VCs3F6 (#166)
functional: r2SCAN+U
net magnetization: 0.20 μB per atom

UK2RbF6 (#146)
functional: r2SCAN+U
net magnetization: 0.30 μB per atom

PtBa5 (#51)
functional: r²SCAN
net magnetization: 0.08 μB per atom

RuZnAgF6 (#163)
functional: r²SCAN
net magnetization: 0.00 μB per atom